Within rev-vdW-DF2, As substituting for Se in HfSe2 (P-3m1) (under -0.75% of biaxial strain in the (0001) plane, 1 in 18) (remark: doubtful: it includes the strain energy of another functional's geometry) is found to have a ΔE_sub of 1.91 eV.